Calculated properties

* a-InGaZnO4 model prepared by cooling at 3 K/ps, O atom (bonded to 2 In and 2 Zn; 2.88 Å from the defect) at interstitial H (charge -1; as H on metal; nearest metals Zn at 1.6 Å, Ga at 2.0 Å, Zn at 2.2 Å, Zn at 2.8 Å and Ga at 2.9 Å): DFT-r2SCAN (remark: not checked against measurements; a learned potential made the glass; usually not the lowest form at this charge; without the cell's charged background, about 0.2 eV higher per unit of positive charge; with the core hole its sign may differ) initial-state O 1s binding-energy shift (relative to its element's mean in the defect-free film) -0.35 eV, initial-state O 1s binding-energy shift (relative to the same atom without the defect) -0.05 eV
* amorphous multicomponent oxide with In, Ga and Zn cations in a mole ratio of 1:2:1, O atom (bonded to 3 Ga; 2.88 Å from the defect) at an O vacancy (charge +2; the missing O was bonded to 1 In and 2 Ga; nearest metals In at 1.8 Å, Ga at 2.1 Å, Ga at 2.9 Å, Zn at 3.2 Å and Ga at 3.3 Å): DFT-r2SCAN (remark: not checked against measurements; a learned potential made the glass; without the cell's charged background, about 0.2 eV higher per unit of positive charge; with the core hole its sign may differ) initial-state O 1s binding-energy shift (relative to its element's mean in the defect-free film) -0.20 eV, initial-state O 1s binding-energy shift (relative to the same atom without the defect) -0.04 eV
* amorphous multicomponent oxide with In, Ga and Zn cations in a mole ratio of 1:3:6, O atom (neighbours Ga at 1.86 Å (which has 4 O), Ga at 1.98 Å (4 O), Zn at 2.06 Å (4 O), Zn at 2.08 Å (4 O); 3.01 Å from the defect) at an O vacancy (charge 0; the missing O was bonded to 2 Ga and 1 Zn; nearest metals Ga at 1.3 Å, Ga at 1.7 Å, Zn at 2.3 Å, Ga at 3.1 Å and Zn at 3.1 Å): DFT-r2SCAN (remark: not checked against measurements; a learned potential made the glass; with the core hole its sign may differ) initial-state O 1s binding-energy shift (relative to its element's mean in the defect-free film) 1.22 eV, initial-state O 1s binding-energy shift (relative to the same atom without the defect) 0.29 eV
* amorphous In-Ga-Zn oxide (In:Ga:Zn = 2:2:1), O atom (neighbours Ga at 1.91 Å (which has 4 O), Zn at 2.02 Å (4 O), Zn at 2.05 Å (4 O), In at 2.15 Å (5 O)), defect-free, quenched sample 8: DFT-r2SCAN (remark: not checked against measurements; a learned potential made the glass) initial-state O 1s binding-energy shift (relative to its element's mean in the defect-free film) 0.91 eV
* amorphous multicomponent oxide with In, Ga and Zn cations in a mole ratio of 1:1:2, O atom (bonded to 2 Ga and 1 Zn; 3.53 Å from the defect) at an O vacancy (charge +2; the missing O was bonded to 1 In and 2 Ga; nearest metals In at 2.2 Å, Ga at 3.0 Å, Ga at 3.0 Å, Zn at 3.1 Å and Ga at 3.4 Å): DFT-r2SCAN (remark: not checked against measurements; a learned potential made the glass; without the cell's charged background, about 0.2 eV higher per unit of positive charge; with the core hole its sign may differ) initial-state O 1s binding-energy shift (relative to its element's mean in the defect-free film) 0.14 eV, initial-state O 1s binding-energy shift (relative to the same atom without the defect) 0.11 eV
* amorphous multicomponent oxide with In, Ga and Zn cations in a mole ratio of 3:1:2, O atom (bonded to 3 In and 1 Zn; 3.56 Å from the defect) at an O vacancy (charge +2; the missing O was bonded to 3 In and 1 Zn; nearest metals Zn at 1.9 Å, In at 1.9 Å, In at 2.6 Å, In at 2.9 Å and In at 3.0 Å): DFT-r2SCAN (remark: not checked against measurements; a learned potential made the glass; without the cell's charged background, about 0.2 eV higher per unit of positive charge; with the core hole its sign may differ) initial-state O 1s binding-energy shift (relative to its element's mean in the defect-free film) -0.32 eV, initial-state O 1s binding-energy shift (relative to the same atom without the defect) -0.05 eV
* non-crystalline Ga2O3, O atom (bonded to 3 Ga; 2.64 Å from the defect) at an O vacancy holding one H (charge +1; as H on metal; the missing O was bonded to 3 Ga; nearest metals Ga at 1.7 Å, Ga at 2.5 Å, Ga at 2.6 Å, Ga at 3.6 Å and Ga at 3.6 Å): DFT-r2SCAN (remark: not checked against measurements; a learned potential made the glass; includes a lasting rearrangement of the glass; without the cell's charged background, about 0.2 eV higher per unit of positive charge; with the core hole its sign may differ) initial-state O 1s binding-energy shift (relative to its element's mean in the defect-free film) 0.15 eV, initial-state O 1s binding-energy shift (relative to the same atom without the defect) 0.07 eV
* amorphous Ga-Zn oxide (Ga:Zn = 5:1), O atom (bonded to 2 Ga and 2 Zn; 2.88 Å from the defect) at interstitial H (charge -1; as H on metal; nearest metals Ga at 1.6 Å, Ga at 2.5 Å, Ga at 2.8 Å, Ga at 3.0 Å and Ga at 3.3 Å): DFT-r2SCAN (remark: not checked against measurements; a learned potential made the glass; usually not the lowest form at this charge; without the cell's charged background, about 0.2 eV higher per unit of positive charge; with the core hole its sign may differ) initial-state O 1s binding-energy shift (relative to its element's mean in the defect-free film) -0.23 eV, initial-state O 1s binding-energy shift (relative to the same atom without the defect) -0.32 eV
* amorphous In-Zn mixed oxide with a molar In-to-Zn ratio of 1:3, O atom (bonded to 4 Zn; 3.16 Å from the defect) at an O vacancy holding one H (charge -1; as H on metal; the missing O was bonded to 1 In and 3 Zn; nearest metals In at 1.4 Å, Zn at 1.8 Å, Zn at 2.1 Å, Zn at 2.7 Å and Zn at 3.3 Å): DFT-r2SCAN (remark: not checked against measurements; a learned potential made the glass; it may ionize in a larger cell; metals trap two of the electrons, and in HSE06 such forms are almost never as stable as charge +1; without the cell's charged background, about 0.2 eV higher per unit of positive charge; with the core hole its sign may differ) initial-state O 1s binding-energy shift (relative to its element's mean in the defect-free film) -0.21 eV, initial-state O 1s binding-energy shift (relative to the same atom without the defect) 0.10 eV
* amorphous In2O3, O atom (bonded to 4 In; 3.09 Å from the defect) at an O vacancy (charge +2; the missing O was bonded to 4 In; nearest metals In at 2.2 Å, In at 2.4 Å, In at 2.4 Å, In at 2.7 Å and In at 4.0 Å): DFT-r2SCAN (remark: not checked against measurements; a learned potential made the glass; without the cell's charged background, about 0.2 eV higher per unit of positive charge; with the core hole its sign may differ) initial-state O 1s binding-energy shift (relative to its element's mean in the defect-free film) 0.59 eV, initial-state O 1s binding-energy shift (relative to the same atom without the defect) 0.27 eV
* amorphous multicomponent oxide with In, Ga and Zn cations in a mole ratio of 4:2:3, O atom (bonded to 2 In and 1 Ga; 3.35 Å from the defect) at an O vacancy (charge +2; the missing O was bonded to 4 In; nearest metals In at 2.3 Å, In at 2.3 Å, In at 2.6 Å, In at 2.6 Å and In at 3.3 Å): DFT-r2SCAN (remark: not checked against measurements; a learned potential made the glass; without the cell's charged background, about 0.2 eV higher per unit of positive charge; with the core hole its sign may differ) initial-state O 1s binding-energy shift (relative to its element's mean in the defect-free film) 0.30 eV, initial-state O 1s binding-energy shift (relative to the same atom without the defect) 0.26 eV
* amorphous In-Zn mixed oxide with a molar In-to-Zn ratio of 1:1, O atom (bonded to 1 In and 2 Zn; 2.26 Å from the defect) at an O vacancy holding two H (charge +2; as one H on metal and a hydroxyl; the missing O was bonded to 4 In; nearest metals In at 1.9 Å, In at 2.2 Å, In at 2.3 Å, In at 2.3 Å and Zn at 3.5 Å): DFT-r2SCAN (remark: not checked against measurements; a learned potential made the glass; without the cell's charged background, about 0.2 eV higher per unit of positive charge; with the core hole its sign may differ) initial-state O 1s binding-energy shift (relative to its element's mean in the defect-free film) -0.21 eV, initial-state O 1s binding-energy shift (relative to the same atom without the defect) -0.06 eV
* amorphous In-Zn oxide (In:Zn = 1:5), O atom (bonded to 4 Zn; 3.30 Å from the defect) at an O vacancy holding one H (charge -1; as H on metal; the missing O was bonded to 4 Zn; nearest metals Zn at 1.8 Å, Zn at 1.9 Å, Zn at 2.1 Å, Zn at 2.7 Å and Zn at 3.1 Å): DFT-r2SCAN (remark: not checked against measurements; a learned potential made the glass; it may ionize in a larger cell; metals trap two of the electrons, and in HSE06 such forms are almost never as stable as charge +1; without the cell's charged background, about 0.2 eV higher per unit of positive charge; with the core hole its sign may differ) initial-state O 1s binding-energy shift (relative to its element's mean in the defect-free film) 0.22 eV, initial-state O 1s binding-energy shift (relative to the same atom without the defect) -0.11 eV
* amorphous In-Ga-Zn oxide (In:Ga:Zn = 2:1:1), O atom (bonded to 1 In and 2 Ga; 3.51 Å from the defect) at an O vacancy (charge 0; the missing O was bonded to 1 In and 2 Ga; nearest metals Ga at 1.6 Å, Ga at 1.6 Å, In at 2.1 Å, Zn at 3.2 Å and In at 3.2 Å): DFT-r2SCAN (remark: not checked against measurements; a learned potential made the glass; with the core hole its sign may differ) initial-state O 1s binding-energy shift (relative to its element's mean in the defect-free film) 0.15 eV, initial-state O 1s binding-energy shift (relative to the same atom without the defect) 0.01 eV
* amorphous multicomponent oxide with In, Ga and Zn cations in a mole ratio of 4:1:1, O atom (bonded to 3 In and 1 Ga; 2.63 Å from the defect) at interstitial H (charge -1; as a hydroxyl; nearest metals Zn at 2.3 Å, In at 2.5 Å, In at 2.6 Å, In at 2.6 Å and In at 2.8 Å): DFT-r2SCAN (remark: not checked against measurements; a learned potential made the glass; it may ionize in a larger cell; metals trap two of the electrons, and in HSE06 such forms are almost never as stable as charge +1; without the cell's charged background, about 0.2 eV higher per unit of positive charge; with the core hole its sign may differ) initial-state O 1s binding-energy shift (relative to its element's mean in the defect-free film) -0.01 eV, initial-state O 1s binding-energy shift (relative to the same atom without the defect) -0.06 eV
* amorphous In-Ga oxide (In:Ga = 1:5), O atom (bonded to 3 Ga; 2.85 Å from the defect) at an O vacancy (charge +2; the missing O was bonded to 3 Ga; nearest metals Ga at 2.0 Å, Ga at 2.1 Å, Ga at 2.5 Å, In at 3.0 Å and Ga at 3.3 Å): DFT-r2SCAN (remark: not checked against measurements; a learned potential made the glass; without the cell's charged background, about 0.2 eV higher per unit of positive charge; with the core hole its sign may differ) initial-state O 1s binding-energy shift (relative to its element's mean in the defect-free film) 0.67 eV, initial-state O 1s binding-energy shift (relative to the same atom without the defect) 0.16 eV